{"formula": "Ag2In2GeS6", "sg": "Cc", "xc": "DFT (r2SCAN)", "highest phonon frequency [cm-1]": 437, "mean phonon frequency [cm-1]": 186, "Debye temperature of the mean phonon frequency [K]": 357, "widest phonon gap [cm-1]": 53, "zero point energy [meV/atom]": 34.6, "isochoric specific heat at 298 K [J/(g K)]": 0.353}
{"formula": "MgCoCrS4", "sg": "Imma", "xc": "r2SCAN and HSE06", "highest polar longitudinal frequency [cm-1]": 418}
{"formula": "TiPtSi", "sg": "F-43m", "xc": "DFT (r2SCAN)", "remark": "signs depend on the cell's orientation", "ions' part of the Pockels coefficient (r41) [pm/V]": -0.48}
{"formula": "AgZnGaSe3", "sg": "Cm", "xc": "r2SCAN and r2SCAN+rVV10", "static dielectric constant": 10}